Simulation summary

compound	space group	system	expt.	method	result
C<sub>7</sub>H<sub>8</sub>S<sub>2</sub>	P1	-	-	r2SCAN+D4	theoretical density 1.28 g cm⁻³
InNbO<sub>3</sub>	P1	non-spin-polarized	-	r²SCAN	theoretical density 5.63 g cm⁻³; cohesive energy (E<sub>coh</sub>) 5.77 eV/atom
MoSCl	F-43m	-	-	rev-vdW-DF2	theoretical density 4.78 g cm⁻³; energy above the convex hull of competing phases -10 meV atom⁻¹
inverse spinel NiFe<sub>2</sub>O<sub>4</sub>	Imma	-	NiFe2O4 (spinel, Fd-3m): density 5.37 g/cm³ (X-ray density)	r²SCAN	theoretical density 5.44 g cm⁻³; cohesive energy (E<sub>coh</sub>) 5.20 eV/atom
Cs2SrMgBi2	P21/m	-	-	r2SCAN+rVV10	theoretical density 5.49 g cm⁻³; energy above the convex hull of competing phases 74 meV atom⁻¹; cohesive energy (E<sub>coh</sub>) 2.44 eV/atom
KIrF<sub>7</sub>	R3	-	-	r²SCAN	theoretical density 4.37 g cm⁻³; energy above the convex hull of competing phases 33 meV atom⁻¹; cohesive energy (E<sub>coh</sub>) 3.46 eV/atom
Ba<sub>2</sub>S<sub>3</sub>	I4<sub>1</sub>md	-	density 4.13 g/cm³ (single crystal, X-ray density, X-ray diffraction)	r2SCAN+rVV10	theoretical density 4.33 g cm⁻³; energy above the convex hull of competing phases 40 meV atom⁻¹; cohesive energy (E<sub>coh</sub>) 4.69 eV/atom
InGaTe<sub>2</sub>	Cm	-	-	r²SCAN	theoretical density 5.28 g cm⁻³; energy above the convex hull of competing phases 12 meV atom⁻¹; cohesive energy (E<sub>coh</sub>) 2.89 eV/atom
K<sub>2</sub>Be<sub>5</sub>C<sub>3</sub>N<sub>8</sub>	P1	-	-	r2SCAN+rVV10	theoretical density 1.85 g cm⁻³; energy above the convex hull of competing phases 29 meV atom⁻¹; cohesive energy (E<sub>coh</sub>) 5.38 eV/atom
Au<sub>2</sub>BrCl	I4<sub>1</sub>md	-	-	r2SCAN+rVV10	theoretical density 8.19 g cm⁻³; energy above the convex hull of competing phases 20 meV atom⁻¹; cohesive energy (E<sub>coh</sub>) 2.80 eV/atom
Ag<sub>2</sub>S	Cmcm	-	Ag2S (acanthite, P21/c): density 7.3 g/cm³ (specific gravity)	r2SCAN+D4	theoretical density 7.01 g cm⁻³; energy above the convex hull of competing phases -46 meV atom⁻¹
VO	C2/m	-	VO (rock-salt, Fm-3m): density 5.758 g/cm³ (287 K)	r2SCAN+U	theoretical density 5.23 g cm⁻³; electronic DOS g(E<sub>F</sub>) 0.15 per eV per atom
Li<sub>3</sub>AlS<sub>3</sub>	C222<sub>1</sub>	-	-	r2SCAN+rVV10	theoretical density 1.93 g cm⁻³; energy above the convex hull of competing phases 53 meV atom⁻¹; cohesive energy (E<sub>coh</sub>) 3.98 eV/atom
YAl<sub>3</sub>C<sub>3</sub>	P6<sub>3</sub>/mmc	-	-	r²SCAN	theoretical density 3.91 g cm⁻³; energy above the convex hull of competing phases -80 meV atom⁻¹; cohesive energy (E<sub>coh</sub>) 5.82 eV/atom
CaHfGeO5	C2/c	-	-	GGA-PBE	theoretical density 5.61 g cm⁻³; energy above the convex hull of competing phases -6 meV atom⁻¹; cohesive energy (E<sub>coh</sub>) 6.21 eV/atom
TiCr2H6	I4/mmm	no spin	-	r²SCAN	theoretical density 4.81 g cm⁻³; cohesive energy (E<sub>coh</sub>) 2.93 eV/atom; electronic DOS g(E<sub>F</sub>) 0.669 per eV per atom
PbO	Pmn2<sub>1</sub>	-	PbO (phase not stated): density 9.3 g/cm³	optB86b-vdW	theoretical density 9.77 g cm⁻³; energy above the convex hull of competing phases 20 meV atom⁻¹
LiCaBi	P6<sub>3</sub>/mmc	-	-	r²SCAN	theoretical density 5.42 g cm⁻³; energy above the convex hull of competing phases 28 meV atom⁻¹; cohesive energy (E<sub>coh</sub>) 2.92 eV/atom
Y<sub>2</sub>MnFeO<sub>6</sub>	P2<sub>1</sub>/c	-	-	r2SCAN+U	theoretical density 5.64 g cm⁻³
KLiMgSi	F-43m	-	-	r²SCAN	theoretical density 1.92 g cm⁻³; energy above the convex hull of competing phases 247 meV atom⁻¹; cohesive energy (E<sub>coh</sub>) 2.15 eV/atom
W3Ni3SiP2	P-62m	-	-	r²SCAN	theoretical density 12.29 g cm⁻³; cohesive energy (E<sub>coh</sub>) 5.82 eV/atom; electronic DOS g(E<sub>F</sub>) 0.28 per eV per atom
GdPt<sub>6</sub>Si<sub>3</sub>	P6<sub>3</sub>/m	-	-	r²SCAN	theoretical density 14.29 g cm⁻³; energy above the convex hull of competing phases 57 meV atom⁻¹; cohesive energy (E<sub>coh</sub>) 6.11 eV/atom; electronic DOS g(E<sub>F</sub>) 0.52 per eV per atom
Mn3Ni4Cu2Al3	Immm	-	-	r²SCAN	theoretical density 6.85 g cm⁻³; energy above the convex hull of competing phases 16 meV atom⁻¹; cohesive energy (E<sub>coh</sub>) 4.31 eV/atom; electronic DOS g(E<sub>F</sub>) 0.40 per eV per atom
CsCa<sub>2</sub>Cl<sub>5</sub>	I4/mcm	-	-	r2SCAN+rVV10	theoretical density 2.96 g cm⁻³; energy above the convex hull of competing phases 40 meV atom⁻¹; cohesive energy (E<sub>coh</sub>) 4.17 eV/atom